DFT results

Q: What does rVV10 give for TiPt₃S₃Se₅ (space group P3m1)?
A: The formation energy is -0.56 eV/atom.

Q: What does OFR2 give for Hf₂Si (space group I4/mcm) (remark: doubtful: it includes the strain energy of another functional's geometry)?
A: The formation energy is -0.75 eV/atom.
Experimentally, Hf2Si (I4/mcm) has a formation enthalpy of -190 kJ/mol (298 K).

Q: What does MACE-MPA-0 (machine-learned potential) give for Pd2Zn3 (space group P-3m1)?
A: The formation energy is -0.38 eV/atom.

Task: estimate the r2SCAN+SOC result for Ru₄CuGa₅ (space group P4/mmm).
Answer: formation energy -0.29 eV/atom

Task: estimate the SevenNet-0 (machine-learned potential) result for Ca₄Mn₃Zn (space group Pmm2) (remark: doubtful: it relaxed to a cell whose proportions differ from the given one's by over 8%).
Answer: formation energy 0.33 eV/atom

Task: estimate the DFT (r2SCAN) result for CaBiSeS (space group R3m).
Answer: formation energy -1.06 eV/atom

Task: estimate the optPBE-vdW result for V₃MnGa₂C₂ (space group P-3m1) (P-3m1 order with 17% unlike pairs) (remark: doubtful: it includes the strain energy of another functional's geometry).
Answer: formation energy -0.44 eV/atom

Task: estimate the LAK result for normal spinel Mg₂SnO₄.
Answer: formation energy -2.57 eV/atom

Task: estimate the DFT (LDA) result for ordered Mg₀.₅Hg₀.₅S (space group C2/c).
Answer: formation energy -0.95 eV/atom

Q: What does MACE-MPA-0 (machine-learned potential) give for Sc₃Ti₃Rh₄In₆ (space group Amm2)?
A: The formation energy is -0.57 eV/atom.

Task: estimate the SCAN+rVV10 result for TiSe₅ (space group Cmcm).
Answer: formation energy -0.64 eV/atom

Q: What does hybrid DFT (HSE06) give for BaSrMgH₆ (space group P3m1)?
A: The formation energy is -0.49 eV/atom.

Task: estimate the MACE-MPA-0 (machine-learned potential) result for TaIr₂Co (space group Amm2).
Answer: formation energy -0.50 eV/atom

Task: estimate the DFT (r2SCAN) result for SrRh₂SiGe (space group P4/nmm).
Answer: formation energy -0.83 eV/atom

Task: estimate the SOGGA result for Cu₂Sn₂PBi₃ (space group C2) (remark: doubtful: it includes the strain energy of another functional's geometry).
Answer: formation energy 0.17 eV/atom

Q: What does DFT-PBEsol give for AuSnSb (space group P2₁3)?
A: The formation energy is -0.16 eV/atom.